Computed values

- thermal ALD cycle for Ni₂Al₃ on the Al-terminated (101̄1) face of Ni₂Al₃ with Ni(CO)₄ in the first half-cycle and AlH₃(N(CH₃)₃) in the second, doses: 10 Pa for 2 s then 100 Pa for 10 s, with 5 s purges: a mean-field microkinetic model on r²SCAN+rVV10//rev-vdW-DF2 (worse than guessing on published processes) (remark: this model missed its lab check; growth from the precursor alone may be false; the model has no sink for the precursor's carbon, so any that stays limits growth; saturation is unsure, as dense layers rebuild the surface; unlimited, CVD-like growth from an endless supply of gas, off the film's composition, with solid C favoured; the co-reactant alone keeps depositing its own metal; not yet steady) net growth per cycle (GPC) of Al at 200 °C 25000 atoms/nm², net growth per cycle (GPC) of Ni at 200 °C 1.8 atoms/nm², net growth per cycle (GPC) of Al at 300 °C 2e+06 atoms/nm², net growth per cycle (GPC) of Ni at 300 °C 430 atoms/nm²